{"compound": "rhombohedral TaZrHfS6", "space_group": "R3", "method": "r2SCAN+D3(BJ)", "energy of formation [eV/atom]": -1.63}
{"compound": "rhombohedral Sn4MgSe5", "space_group": "R-3m", "method": "PET-OMat-S (machine-learned potential)", "energy of formation [eV/atom]": -0.57}
{"compound": "rhombohedral NbCuO3", "space_group": "R-3", "method": "MS2", "remark": "doubtful: it includes the strain energy of another functional's geometry", "energy of formation [eV/atom]": -1.86}
{"compound": "orthorhombic Bi2AgAu2Ni3", "space_group": "Amm2", "method": "PET-OMat-S (machine-learned potential)", "energy of formation [eV/atom]": 0.21}